First-principles data

compound & space group & method & result \\
\hline
K$_2$CdZnF$_6$ & Fm$\bar{3}$m, cubic & r2SCAN & nearest-neighbour bond length d(Zn–F) 2.01 Å; nearest-neighbour bond length d(Cd–F) 2.20 Å; nearest-neighbour bond length d(K–F) 2.98 Å \\
full-Heusler Co$_2$TiSi & - & r²SCAN + SOC & cobalt orbital moment m$_{orb}$ for S ∥ a 0.024 Bohr magnetons; titanium orbital moment m$_{orb}$ for S ∥ a -0.010 Bohr magnetons \\
Fr$_2$H$_2$Po & C2/c, monoclinic & r²SCAN+rVV10 & conduction-band density-of-states effective mass 1.8 m_0; effective density of states in the conduction band at room temperature 5.9e+19 cm⁻³; energy separation to the next conduction band 0.59 eV; m$_h$ 2.4 m_0; DOS effective mass m*$_{DOS}$ (holes) 8.1 m_0; effective density of states for holes at room temperature 5.8e+20 cm⁻³ \\
Pd$_7$P$_3$ & R$\bar{3}$, rhombohedral & r2SCAN & electronic DOS at the Fermi energy 0.35 per eV per atom \\
Sr$_2$GaSbSe$_5$ & Cmc2$_1$, orthorhombic & r²SCAN+rVV10 & elastic stiffness constant C$_{11}$ 95.3 GPa; elastic stiffness constant C$_{12}$ 27.8 GPa; elastic stiffness constant C$_{13}$ 32.5 GPa; elastic stiffness constant C$_{22}$ 62.4 GPa; elastic stiffness constant C$_{23}$ 38.7 GPa; elastic stiffness constant C$_{33}$ 57.4 GPa \\
C$_9$H$_{10}$N$_4$O$_3$ & P$\bar{1}$, triclinic & r²SCAN+rVV10 & average Bader charge of C 0.84 e; average Bader charge of H 0.13 e; average Bader charge of O -1.19 e; average Bader charge of N -1.32 e \\
C$_{22}$H$_{28}$K$_2$O$_{14}$ & P$\bar{1}$, triclinic & HSE06 & theoretical bandgap 4.0 eV \\
Mn(OH)Cl & Pnma & r²SCAN+U+rVV10 & average on-site plus induced spin moment μ$_s$ per Mn 5 Bohr magnetons \\